First-principles data

Within DFT (PBEsol), the band of the antisymmetric N-C stretch of CH2 bonded to C and N (mixed with the rock of CH3 bonded to C; one mode per cell) at the reacting site before the step O-H* + O-SiH2(NEt2)* → (O)2SiH2* + HNEt2 (earlier: SiH2(NEt2)2 binds at O-H and loses NEt2 as HNEt2) on amorphous InGaZnO₄ surface model (OH coverage = 6.9 nm⁻²) (1.2 nm² cell) (remark: not checked against measurements; one small patch, and a learned potential made the glass; rough, from few k-points) is found to have an IR intensity per cell summed over both in-plane directions of 39 km/mol.